{"formula": "C12H12N10O10S2Zn", "sg": "P-1", "xc": "r2SCAN+rVV10", "avg. Bader vol. (Zn) [Å3]": 9.1, "avg. Bader vol. (C) [Å3]": 10.1, "avg. Bader vol. (O) [Å3]": 16.4, "avg. Bader vol. (N) [Å3]": 11.0, "avg. Bader vol. (H) [Å3]": 5.2, "avg. Bader vol. (S) [Å3]": 4.5}
{"formula": "Al3Zn4AuSr2", "sg": "P-4m2", "xc": "DFT-r2SCAN", "avg. Bader vol. (Sr) [Å3]": 19.2, "avg. Bader vol. (Au) [Å3]": 27.3, "avg. Bader vol. (Zn) [Å3]": 22.6, "avg. Bader vol. (Al) [Å3]": 17.4}